[r²SCAN + SOC + Boltzmann transport with a constant relaxation time] monoclinic NbTe2 (C2/m), r2SCAN structure, axes b < c < a (remark: the same calculation in r2SCAN missed its lab check on Hall coefficients for a constant mean free path; without dispersion, so weakly bound layers or chains may lie too far apart; so anisotropic that a polycrystal's value can lie far from the mean): ordinary weak-field Hall coefficient at 295 K (negative if electron-like) (averaged over directions) = 10.4 ×10⁻¹⁰ m³/C
[r²SCAN] 4H-SiC (P63mc), vacancy of C next to interstitial H, 4H polytype, charge -1, on the C site with 4 Si at 1.89 Å (remark: the vacancy's electrons may be shared out unevenly): Bader charge of Si (mean over 2 atoms 3.2 Å from the defect's centre) = 2.73 e, Bader charge of C (mean over 4 atoms 3.4 Å from the defect's centre) = -2.73 e
[r²SCAN on r²SCAN+rVV10 geometries] Pca2_1 HfO2 (011) slab in vacuum (8 cation layers), polar axis ∥ c, double-sided HCl adsorption at 1 per 37 Å² per face (remark: not checked against measurements; it may have no barrier to the lower form; sensitive to the arrangement of H; only metastable): vacuum level at the polarization's positive face minus that at its negative face = -2.32 eV
[PBE0-D3(BJ)//ωB97X-D3(BJ)] gaseous CaH, name: calcium monohydride (remark: not checked against measurements): vertical ionization energy = 5.72 eV, adiabatic ionization energy = 5.68 eV, vertical electron affinity = 0.77 eV, adiabatic electron affinity = 0.81 eV, anion vertical detachment energy = 0.83 eV
[BEEF-vdW on rev-vdW-DF2 geometries] adsorbate-free α-Al2O3(0001), ordered monolayer of the thiol C11H24S (R-SH → RS* + H*, R = undecyl, H* on a surface anion) (remark: not checked against measurements; a small difference, which magnifies errors): reaction energy per added molecule (on going from 2.56 to 3.41 per nm², negative if favourable) = -2.3 eV, reaction energy per added molecule (on going from 3.41 to 5.11 per nm², negative if favourable) = -1.7 eV
[r²SCAN] molybdenum (#229), freestanding NW (wire axis ∥ [110], D = 1.04 nm), periodic cell containing 24 atoms (remark: this method missed its lab check on elements' work functions; magnetic here, unlike the bulk, perhaps spuriously): work function = 4.11 eV
[ωB97M-V/SMD//B3LYP-D4 with no outer waters] [Pb(NH3)2(OH)(H2O)]⁺ in aqueous solution, distorted seesaw, singlet: intrinsic atomic orbital charge on Pb = 1.19 e, mean intrinsic atomic orbital charge per ammonia ligand = 0.20 e, intrinsic atomic orbital charge on the water ligand = 0.07 e, intrinsic atomic orbital charge on the hydroxide ligand = -0.67 e, intrinsic atomic orbital charge on the most positive H = 0.418 e
[harmonic transition-state theory on RPBE//rev-vdW-DF2] reaction Ru(Cp)* → Ru* + (Cp)* on Ru(10-15): log10 of the forward rate constant in s⁻¹ (200 °C) = -0.2, log10 of the forward rate constant in s⁻¹ (300 °C) = 2.2, log10 of the forward rate constant in s⁻¹ (400 °C) = 3.8, log10 of the backward rate constant in s⁻¹ (300 °C, per site at unit coverages) = 5.4
[ωB97M-V//r²SCAN+rVV10] otherwise H-covered 2×1 Si(001) under an in-plane strain of −3.0%, reaction Cl* + H* → HCl(g) (recombinative desorption) with one atom from each of two neighbouring top atoms that aren't dimerised (SiH-Cl and SiH-H), surface supercell of 2.22 nm² (remark: r2SCAN+rVV10 missed its lab check on barriers; a lower path may exist): activation barrier = 2.28 eV, reverse barrier (from the adsorbed products) = 1.50 eV
[r²SCAN-D4/SMD//B3LYP-D4] aqueous cleavage of the Si-O bond of SiF3-OAs(OH)2 (a cluster model of arsenic-doped oxide) by water, 3 additional explicit water molecules, pure water, associative mechanism (remark: this method missed its lab check): Gibbs energy barrier at 25 °C (largest rise from the reactants or any minimum reached first) = 22.1 kJ/mol, log10 of the Eyring rate per bond in s⁻¹ (25 °C, in pure water) = 8.9
[scalar-relativistic MP2] isolated system of one neutral phosphorus atom and one neutral ruthenium atom, lowest-energy state found, with respect to the isolated atoms (remark: not checked against measurements): interaction energy (1.1 Å apart) = 59.55 eV, interaction energy (1.2 Å apart) = 35.01 eV, interaction energy (1.3 Å apart) = 19.69 eV, interaction energy (1.4 Å apart) = 10.01 eV, interaction energy (1.5 Å apart) = 3.861 eV, interaction energy (1.6 Å apart) = 0.102 eV
[HSE06 on r²SCAN+rVV10 geometries] freestanding rutile-type SnO2 (P42/mnm) nanosheet with (001) faces and a thickness of 3 cation layers, adsorbate-free (remark: not checked against measurements): surface energy (mean of both faces) = 2.21 J/m², energy relative to the bulk rutile (P42/mnm) phase = 2072.2 meV per cation, magnitude of the difference between its faces' vacuum levels = 0.00 eV
[PBEsol + Kubo-Greenwood] tantalum (#229), randomly distributed substitutional Al on Ta sites, mean over directions with stationary atoms, 3.0 defects for every 100 sites of the host lattice (remark: not checked against measurements): residual resistivity = 15.8 μΩ cm, residual resistivity per defect concentration = 5.3 μΩ cm per % of sites
[ωB97X-D3(BJ)] gaseous InI3, name: indium triiodide: Hirshfeld charge on the In atom = 0.42 e, Hirshfeld charge on each I atom = -0.14 e
[rev-vdW-DF2] the reaction TaNI3* + H* → TaNI2* + HI* on N-terminated ε-TaN(10-11) (remark: this method puts whole depositions too far uphill): reaction energy (each species adsorbed separately) = 1.85 eV
[ωB97X-D3(BJ)] gaseous MoS3⁺, doublet, rearranged, cation of: molybdenum trisulfide: Hirshfeld charge on the Mo atom = 0.78 e, least positive Hirshfeld charge on one S atom = 0.00 e, most positive Hirshfeld charge on one S atom = 0.11 e, Hirshfeld spin population on the Mo atom = 1.45, lowest Hirshfeld spin population on one S atom = -0.21, highest Hirshfeld spin population on one S atom = -0.03
[DD-PBE0 on HSE06 geometries] InGaZnO4 (P2/m), Si on Ga's site next to interstitial O, Ga and Zn ordered in rows, charge 0, spin 1/2, about C1 symmetry, nucleus: O with 1 Si at 1.70 Å and 1 Zn at 1.93 Å, part of the defect and with the most spin (remark: this charge is never the stable one): isotropic ¹⁷O hyperfine coupling a = -50.2 MHz, axial ¹⁷O hyperfine coupling b (A∥ = a + 2b) = -87.4 MHz, quadrupole coupling eQVzz/h of ¹⁷O = -7.90 MHz, net spin on the atom (in its Voronoi cell) = 0.519 electrons
[rev-vdW-DF2] the reaction Al(CH3)3* + RhCl(PF3)2* → Al(CH3)3Cl* + Rh(PF3)2* on Al/Rh-terminated RhAl(110) (remark: this method missed its lab check; only an estimate, as no saddle converged): activation barrier from the separately adsorbed reactants = 0.13 eV
[ωB97M-V//r²SCAN+rVV10] amorphous Si3N4 with 4.3 NH2 and 4.3 NH per nm², reaction [C2H3O2]* + HfI4 → I* + [C2H3O2]HfI3 at a full inhibitor layer of acetic acid (bound by AcOH + NH2* → C2H3O2* + NH3; 4.3 per nm²), 1.16 nm² cell (remark: not checked against measurements; its edge-sharing tetrahedra may be unusually reactive; one patch of a glass that a learned potential made; the slab has a lower form): transition-state energy (relative to the separated reactants) = 1.23 eV, activation barrier (from the adsorbed state) = 2.92 eV, reaction energy (from the separated reactants to the adsorbed products) = 0.04 eV, reaction energy (from the separated reactants to the separated products) = 0.30 eV
[ωB97M-V//ωB97X-D3(BJ)] gas-phase dissociative electron attachment e⁻ + GeMeEt → GeMe + C2H5⁻ (remark: not checked against measurements): thermochemical threshold energy at 0 K = 2.79 eV
[ωB97X-D3(BJ)] abstraction reaction IrF6 + SiH3 → IrF5 + SiH3F in the gas phase (remark: a ground state's spin is unsure): Hirshfeld charge on the Ir in the first product = 0.84 e
[ωB97M-V/SMD//B3LYP-D4 with no outer waters and a literature proton hydration energy] aqueous half-reaction [Cu(CHO2)(H2O)5]⁺ + e⁻ ⇌ [Cu(CHO2)(H2O)2] + 3 H2O, ligand, in any protonation state: formate (remark: this method missed its lab check; the method's mean absolute error on like measurements is 0.49 V): standard reduction potential vs SHE = 0.58 V
[r²SCAN] interstitial H in amorphous Ga-Zn oxide (Ga:Zn = 1:5), charge -1, with H bonded to Zn at 1.68 Å, Zn at 2.01 Å, Zn at 2.16 Å, and 2.55 Å from the nearest O (remark: a learned potential made the glass; this method's wavenumbers just missed their lab check): highest harmonic wavenumber of H = 1367 cm-1, Bader charge of H = -0.46 e
[rev-vdW-DF2] MoBr3 (P63/mcm) (remark: not checked against measurements; has imaginary modes; open d shells are described poorly without a U): formation energy (from solid Mo and Br₂ gas) = -0.77 eV per atom